Calculated properties

LaPd2Ge2 (I4/mmm), (100) surface, 4.3 Å film / PBE / work function: 3.83 eV
SrRuO3 (Pnma), (100) surface, 11.0 Å film / PBE / work function: 4.61 eV; vs measured: SrRuO3 (Pnma): work function = 5.3 eV
TiPtSi (F-43m), (110) surface, 4.2 Å film / rev-vdW-DF2 / work function: 4.31 eV
GaBNSb (P3m1), (11-20) surface, 8.6 Å film / PBEsol / work function: 4.34 eV
NiCuAl (Imm2), (010) surface, 8.3 Å film / PBE / work function: 4.31 eV
trigonal TiS2 (P-3m1), ultrathin sheet, 2-layer slab / PBE / work function: 5.84 eV
tetragonal RuCoAl2 (P4/mmm), (110) facet, slab thickness = 10.3 Å / PBEsol / work function: 4.89 eV
fcc Ir (Fm-3m), (001) surface, 3.8 Å film / r2SCAN / work function: 5.82 eV; vs measured: work function = 5.67 eV (fcc, single crystal, (001) face)
monoclinic ZrPtP2F2 (Pm), ultrathin sheet, 2-layer slab / PBE+D3(BJ) (remark: doubtful) / work function: 4.71 eV
NbSiAs, thin (100)-oriented layer, ~10 Å thick, outermost As replaced by Sn / PBE / work function: 4.38 eV
Ti, thin (0001)-oriented layer, ~12 Å thick, outermost Ti replaced by Ta / WC / work function: 4.98 eV
monoclinic WMoTe4 (Pm), ultrathin sheet, 1L nanosheet / optB88-vdW / work function: 4.65 eV